Calculated properties

HSE06 + spin-orbit coupling gives holes in Cd3Zn2TeSe4 (space group Imm2) a Seebeck coefficient at 300 K (doping 1e+18 per cm³) of 504 μV/K, a Seebeck coefficient at 300 K (doping 1e+19 per cm³) of 307 μV/K, a Seebeck coefficient at 300 K (doping 1e+20 per cm³) of 117 μV/K and a Seebeck coefficient at 300 K (doping 1e+21 per cm³) of 16 μV/K. r²SCAN + spin-orbit coupling predicts that MgHfN2 (space group R-3m) has a undoped carriers of each sign (900 K) of 9.6e+15 per cm³.